The reaction O-[C6H15Si]* + Ru(EtCp)2 → O-Ru(EtCp)* + [C6H15Si]EtCp (Ru(EtCp)2 = bis(ethylcyclopentadienyl)ruthenium) at a full inhibitor layer of butyl(dimethylamino)dimethylsilane (bound by SiMe2(nBu)(NMe2) + H* → SiC6H15* + C2H7N; 2.1 per nm²) on amorphous SiO2 with 4.1 OH/nm² (1.45 nm² supercell) was studied in r²SCAN+rVV10 (remark: not checked against measurements; from a constrained structure, not a true saddle; one patch of a glass that a learned potential made; the slab has a lower form), where its transition-state energy (relative to the separated reactants) equals 3.58 eV and its activation barrier (from the adsorbed state) equals 4.31 eV.